Simulation summary

r2SCAN+U predicts that monoclinic Li2Al2CrO5 (C2/m, monoclinic) has a ρ of 3.87 g/cm^3 and a ΔE vs. competing phases of 57 meV per atom.
r2SCAN gives orthorhombic Sm2MoMn3Ge4 (C222, orthorhombic) a shear modulus G of 56 GPa and a Young's modulus E of 140 GPa.
In the lab, CoCO3 (R-3c) shows a saturation magnetisation of 0.0603 T (in the basal plane, spontaneous weak ferromagnetic moment of canted antiferromagnet, not sublattice saturation). r2SCAN predicts that calcite-type CoCO3 has a site magnetic moment (max.) of 2.59 Bohr magnetons, a μ_0M_s of 0.00 T and a ferromagnetic stabilization energy relative to the lowest competing magnetic order of -10 meV per magnetic atom.
r2SCAN gives trigonal Al3O4 (P-3, trigonal) a magnetization M of 0.0 μB per atom.